Computed values

## Mo(110) with one threefold-site O atom per two top-layer Mo atoms (2×1 periodicity), surface Mo atom (bonded to O and 10 Mo, and to O of the adsorbate; 1.1 Å below the adsorbate-free surface's top heavy atom; one of 2 alike) beside reacted SiMe3(OEt) (split into C3H9Si (on O) and C2H5O (on Mo)), adsorbate coverage of 0.89 per nm²
PBEsol ΔSCF on r2SCAN+rVV10 geometries results
remark: its lab check passed, but had no case like this; other products may be lower
core-level Mo 3d5/2 binding energy (from the Fermi level, calibrated to one measured line): 228.11 eV
core-level Mo 3d5/2 binding-energy shift (relative to the substrate's own line): 0.21 eV